DFT results

red zinc diphosphide, (001) surface plane, 18.4 Å thick layer by DFT-PBEsol → mean nearest-neighbour distance 2.223 angstrom, film thickness (nucleus to nucleus) 16.58 angstrom, minimum distance between any two atoms 2.171 angstrom